Relaxed structures from a DFT study of Ga on Al's site next to Zr on Al's site in AlN (P63mc)

They can include metastable forms, forms that only their symmetry keeps from distorting, and reference structures, such as a clean host or a free molecule. Many lattices were held, and may come from another functional. Learned potentials proposed many of the starting structures, and made any amorphous part.

A supercell with the defect (78 Al, 1 Ga, 80 N and 1 Zr atoms, net moment 1 μB), relaxed in HSE06:
160
Lattice="-12.4285 0 0 6.2142 -5.3817 9.9579 -1.5536 13.4542 0" pbc="T T T"
Al -12.434 1.802 0.002
Al -9.314 1.799 0
Al -3.115 1.8 0.004
Al -7.764 4.493 0.015
Al -4.664 4.482 0
Al -12.428 7.167 0.001
Al -9.314 7.171 0.014
Al -6.217 7.177 0.013
Al -3.109 7.163 0.002
Al -1.565 9.849 0.011
Ga -12.437 12.554 0
Al -9.316 12.557 0.004
Al -6.223 12.562 0.005
Al -3.127 12.558 0.012
N -7.769 -0.898 1.903
N -4.664 -0.897 1.902
N -1.562 -0.889 1.91
N -9.321 1.788 1.896
N -6.216 1.785 1.893
N -3.109 1.795 1.902
N -0.001 1.795 1.902
N -10.879 4.479 1.893
N -7.766 4.491 1.927
N -4.657 4.48 1.894
N -1.553 4.482 1.899
N -9.314 7.172 1.925
N -6.22 7.174 1.923
N -3.106 7.171 1.897
N -0.003 7.174 1.896
N -10.881 9.87 1.895
N -7.767 9.872 1.892
N -4.655 9.87 1.895
N -1.554 9.855 1.91
N -10.873 -0.894 1.961
Al -10.877 0.902 2.5
Al -7.769 0.895 2.49
Al -4.659 0.895 2.489
Al -1.554 0.901 2.494
Al -9.331 3.579 2.476
Al -6.202 3.576 2.475
Al -3.105 3.587 2.49
Al -0.001 3.587 2.493
Al -10.885 6.271 2.475
Al -7.765 6.28 2.533
Al -4.653 6.271 2.48
Al -1.554 6.275 2.486
Al -9.323 8.985 2.474
Al -6.212 8.983 2.478
Al -3.109 8.965 2.49
Al 0 8.968 2.491
Al -10.873 11.661 2.501
Al -7.768 11.664 2.49
Al -4.662 11.664 2.491
Al -1.562 11.657 2.488
N -9.323 -1.785 4.396
N -6.213 -1.788 4.391
N -3.103 -1.787 4.387
N -0.008 -1.797 4.392
N -7.767 0.897 4.392
N -4.652 0.89 4.387
N -1.551 0.902 4.393
N 1.545 0.899 4.396
N -9.342 3.566 4.366
N -6.191 3.563 4.363
N -3.101 3.585 4.391
N 0.002 3.591 4.394
N -4.642 6.266 4.369
N -1.554 6.274 4.381
N 1.528 6.271 4.365
N -9.329 9 4.362
N -6.212 8.996 4.369
N -3.11 8.966 4.389
N -0.001 8.97 4.392
N -7.766 6.279 4.497
Al -7.77 4.399 4.928
Al -9.393 7.215 4.929
Al -7.768 -0.898 4.981
Al -4.655 -0.9 4.98
Al -1.552 -0.892 4.98
Al 1.544 -0.896 4.975
Al -9.329 1.778 4.982
Al -6.203 1.776 4.978
Al -3.104 1.792 4.98
Al -0.001 1.798 4.984
Al -4.657 4.478 4.972
Al -1.551 4.485 4.979
Al 1.559 4.487 4.977
Al -6.15 7.214 4.952
Al -3.099 7.172 4.974
Al -0.013 7.176 4.976
Al -7.771 9.871 4.971
Al -4.653 9.88 4.977
Al -1.558 9.867 4.979
Al 1.544 9.881 4.981
N -7.737 4.211 6.804
N -6.032 7.283 6.82
N 2.895 7.335 6.805
N -6.216 -3.588 6.873
N -0.006 -3.582 6.879
N -3.08 -3.55 6.872
N 3.072 -3.537 6.877
N -7.768 -0.904 6.88
N -4.649 -0.91 6.882
N -1.547 -0.881 6.882
N 1.535 -0.894 6.879
N -6.183 1.734 6.878
N 3.088 1.744 6.88
N -3.101 1.791 6.883
N 0 1.803 6.885
N -4.657 4.479 6.876
N -1.548 4.483 6.883
N 1.574 4.495 6.884
N -3.074 7.178 6.867
N -0.038 7.183 6.873
Zr -7.848 6.23 7.216
Al -6.211 -1.792 7.465
Al -3.089 -1.78 7.475
Al -0.007 -1.793 7.47
Al 3.09 -1.767 7.469
Al -7.763 0.885 7.465
Al -4.638 0.872 7.476
Al -1.547 0.905 7.475
Al 1.535 0.884 7.475
Al -6.165 3.506 7.476
Al 3.091 3.518 7.476
Al -3.099 3.583 7.471
Al 0.006 3.592 7.473
Al -4.61 6.288 7.463
Al -1.557 6.278 7.472
Al 1.492 6.299 7.477
Al -6.176 9.015 7.463
Al -3.106 8.969 7.461
Al -0.01 8.979 7.463
Al 3.063 9.052 7.478
N -1.556 -4.488 9.364
N 1.551 -4.482 9.366
N 4.653 -4.474 9.374
N -4.661 -4.434 9.352
N -6.217 -1.789 9.365
N -3.097 -1.785 9.379
N -0.006 -1.794 9.376
N 3.104 -1.787 9.369
N -4.652 0.894 9.379
N -1.55 0.9 9.378
N 1.545 0.894 9.378
N 4.661 0.894 9.367
N -6.211 3.577 9.37
N -3.103 3.579 9.374
N 0.003 3.587 9.374
N 3.1 3.568 9.37
N -7.822 6.248 9.417
N -4.621 6.254 9.352
N -1.553 6.279 9.371
N 1.535 6.283 9.371
Al -0.004 -3.592 9.952
Al -4.661 -0.902 9.956
Al 4.659 -0.898 9.957
Al -4.66 4.477 9.956
Al -1.552 4.487 9.954
Al 1.558 4.488 9.955
